Calculated properties

PET-OMAD-S+D3(BJ) (machine-learned potential) predicts that Mg₄Zn₂S₄TeSe [Cm] has a transverse elastic wave velocity in the polycrystal of 2.286 km/s and an elastic-constant Debye temperature TD of 270.8 K.
EAM (force field) predicts that TaCu2 [Fmmm] (remark: doubtful: it relaxed to a cell whose proportions differ from the given one's by over 8%) has a compression modulus of 118 GPa.
Tersoff (force field) gives SiGe3 [R3m] (-1.5% biaxial strain in the (0001) plane) a lowest Γ-point phonon frequency excluding acoustic modes (imaginary reported as negative) of 82.10 cm-1.
r2SCAN gives YScAlN3 [P3m1] (-1.6% uniaxial strain along [1-100]) a mean atomic volume of 11.3 Å3/atom.
In the lab, In0.8Ga0.2P (alloy, F-43m) shows a band gap of 1.54 eV (single crystal, 300 K, direct, absorption). HISS gives ordered In₀.₈Ga₀.₂P [R3m] a calculated smallest direct gap of 1.636 eV.
PET-OMAD-S (machine-learned potential) gives Mg2Sn2Se3Te [Cm] a Hill shear modulus of 26.30 GPa, a Young's modulus E in the Hill approximation of 67.13 GPa, a Poisson's ratio νH in the Hill approximation of 0.276, a polycrystalline longitudinal elastic wave velocity vl of 3.939 km/s, a transverse elastic wave velocity in the polycrystal of 2.191 km/s and an elastic-constant Debye temperature TD of 249.6 K.
r2SCAN predicts that Sc₂Se₃ (scandium(III) selenide) [Fddd] (remark: doubtful) has a mean electronic dielectric constant ε∞ of 8.378 and a mean long-wavelength refractive index of 2.894.
PBEsol gives Pd₂AuSbSn [P3m1] a Drude plasma energy ħω_p averaged over directions of 5.381 eV, an in-plane Drude plasma frequency of 5.529 eV, a Drude plasma frequency for light polarized along c of 5.071 eV, a product of resistivity and electron mean free path, averaged over directions of 12.80 10⁻¹⁶ Ω m², a resistivity–mean free path product in the basal plane of 12.33 10⁻¹⁶ Ω m² and a c-axis resistivity scaling figure of merit (ρ0λ) of 13.87 10⁻¹⁶ Ω m².
evGW0@r2SCAN predicts that Ba₃Hf₂O₇ [I4/mmm] ((100) biaxial strain, ε = +1.5%) has a calculated band-gap energy of 5.00 eV.
LDA predicts that Hf₂SnS₄Te₂ [Cm] (remark: doubtful: it includes the strain energy of another functional's geometry) has a ΔEf of -1.00 eV per atom.
HSE06+D3(BJ) gives In3GaSb4Se4 [Cm] a harmonic mean of the directional hole effective masses of 0.613 m_0, a Hill shear modulus of 13.90 GPa, a Young's modulus E in the Hill approximation of 35.40 GPa, a maximum zone-centre vibrational frequency of the computational cell of 248.3 cm-1, a mixing energy relative to InSbSe and GaSbSe in the Pm structure of 5.898 meV per atom and a Poisson's ratio νH in the Hill approximation of 0.273.
AM05 gives NiAuAg2 [R3m] a magnetic moment of 0.07 μ_B/atom.